Q: What does HSE12 give for Be1 Hg1 Se5 Zn3 (space group C2, no. 5) (C2 order with 50% unlike pairs) (remark: doubtful: it includes the strain energy of another functional's geometry)?
A: The energy relative to the Imm2 order with 40% unlike pairs is -0.281 meV/atom.

Task: estimate the DFT-HSE06 result for Cd4 S1 Se3 Te1 Zn1 (space group C2, no. 5) (Imm2 order with 20% unlike pairs).
Answer: energy relative to the Imm2 order with 40% unlike pairs 1.326 meV/atom